DFT (LDA) predicts that Hf$_3$MoC$_4$ (Cmmm, no. 65) has a calculated bandgap of 0.00 eV. DFT (r2SCAN) gives Au$_3$BiSe$_4$ (C2/m, no. 12) (keeping the Ag$_3$BiSe$_4$ lattice) a calculated bandgap of 0.00 eV. PET-OMat-S (machine-learned potential) predicts that LiNbPtZn (F$\bar{4}$3m, no. 216) has a VRH shear modulus G of 64.14 GPa, a Young's modulus (Voigt–Reuss–Hill average) of 167.4 GPa, an elastic tensor component C$_{11}$ of 183.0 GPa, an elastic tensor component C$_{12}$ of 123.4 GPa, an elastic tensor component C$_{44}$ of 106.4 GPa and a Hill-averaged Poisson ratio of 0.305. DFT-PBEsol predicts that Ag$_4$Zn$_2$Si$_2$Se$_3$S$_5$ (P1, no. 1) (uniaxially strained by +4.5% along [100]) has an average volume per atom of 21.7 Å^3/atom. DFT-PBEsol predicts that YScIn$_2$N$_4$ (R$\bar{3}$m, no. 166) (remark: doubtful) has a m$_e$* of 0.60 m_0. DFT (r2SCAN) gives AuAg$_3$ (I4/mmm, no. 139) ((001) plane strained biaxially by -2%) a lowest optical phonon frequency at Γ (imaginary shown as negative) of 87.95 cm^-1. r²SCAN+D3(BJ) gives Ga4TeSe2S (Pm) (remark: without LO-TO splitting) a highest Γ-point phonon frequency of 332 cm^-1. AM05 gives LaGaSe$_2$ (P2$_1$, no. 4) (at 1 GPa) an average volume per atom of 23.7 Å^3/atom. PET-OMat-S (machine-learned potential) gives HfRuGa$_5$ (P4/mmm, no. 123) an elastic tensor component C$_{44}$ of 57.17 GPa, a Hill-averaged Poisson ratio of 0.314, a polycrystalline longitudinal elastic wave velocity v$_l$ of 4.418 km s⁻¹, a polycrystalline transverse sound velocity of 2.301 km s⁻¹ and a Debye temperature from elastic constants of 297.0 K. DFT-PBEsol predicts that LaGeAl3 (I4mm) has a K$_0$ of 76 GPa. DFT (r2SCAN) gives CaMnBr$_5$Cl (P1, no. 1) (remark: doubtful: it includes the strain energy of another functional's geometry) a ΔE$_f$ of -1.49 eV/atom. DFT (r2SCAN) predicts that LaInTe$_2$ (R3m, no. 160) (uniaxially strained by +2% along [11$\bar{2}$0]) has a calculated bandgap of 0.90 eV.